At the HSE level, a complex of a vacant Ga site and antisite As on the Ga sublattice in zinc blende GaAs (F-43m) (M_tot = 2 μ_B at q = +1, M_tot = 1 μ_B at q = 0) (remark: the same atoms are lower as another defect; the spin is unsure; such values missed their lab check) shows an effective phonon frequency ħΩ for charge state +1 in the +1/0 configuration coordinate diagram of 10 meV, a ΔE_rel at q = 0, initial geometry q = +1 of 0.16 eV, a Huang–Rhys factor in charge state 0, starting from the geometry of charge state +1 of 13 and an effective phonon frequency ħΩ for charge state 0 in the +1/0 configuration coordinate diagram of 12 meV.

At the DD-r2SCAN level, Li on Ga's site next to interstitial Be in wurtzite GaN (P63mc) (net spin 1 μB at charge +1 and 0 μB at charge 0) (remark: it has rearranged away from the named sites; the same atoms are lower as another defect; such values missed their lab check) shows an effective phonon frequency ħΩ for charge state +1 in the +1/0 configuration coordinate diagram of 34 meV, a ΔE_rel at q = 0, initial geometry q = +1 of 0.74 eV, a Huang–Rhys factor in charge state 0, starting from the geometry of charge state +1 of 18, an effective phonon frequency ħΩ for charge state 0 in the +1/0 configuration coordinate diagram of 37 meV and an emission FWHM at 0 K for electron capture in charge state +1 of 0.44 eV.

According to r²SCAN, La on Hf's site in HfZrO4 (Pc) (net spin 2 μB at charge +1 and 1 μB at charge 0) (remark: the same atoms are lower as another defect; such values missed their lab check) has an effective phonon frequency ħΩ for charge state +1 in the +1/0 configuration coordinate diagram of 23 meV, a ΔE_rel at q = 0, initial geometry q = +1 of 0.88 eV, a Huang–Rhys factor in charge state 0, starting from the geometry of charge state +1 of 24, an effective phonon frequency ħΩ for charge state 0 in the +1/0 configuration coordinate diagram of 29 meV and an emission FWHM at 0 K for electron capture in charge state +1 of 0.41 eV.

At the r²SCAN level, Ge replacing Hf in HfSiO4 (I41/amd) (M_tot = 1 μ_B at q = +1, M_tot = 0 μ_B at q = 0) (remark: one charge would lose its carrier to a band; such values missed their lab check) shows an effective phonon frequency ħΩ for charge state +1 in the +1/0 configuration coordinate diagram of 25 meV, a ΔE_rel at q = 0, initial geometry q = +1 of 0.66 eV, a Huang–Rhys factor in charge state 0, starting from the geometry of charge state +1 of 14, an effective phonon frequency ħΩ for charge state 0 in the +1/0 configuration coordinate diagram of 31 meV and an emission FWHM at 0 K for electron capture in charge state +1 of 0.48 eV.

At the r²SCAN level, Cl on P's site in zinc-blende GaP (F-43m) (net spin 1 μB at charge +1 and 0 μB at charge 0) (remark: one charge is never the lowest (negative U); one vibration describes it poorly; such values missed their lab check) shows an effective phonon frequency ħΩ for charge state +1 in the +1/0 configuration coordinate diagram of 13 meV, a Huang–Rhys factor in charge state 0, starting from the geometry of charge state +1 of 22 and an effective phonon frequency ħΩ for charge state 0 in the +1/0 configuration coordinate diagram of 18 meV.